First-principles data

According to r2SCAN, tetragonal ordered CoGa₀.₈Al₀.₂ [P4/mmm, tetragonal] has an average volume per atom of 11.5 Å^3/atom.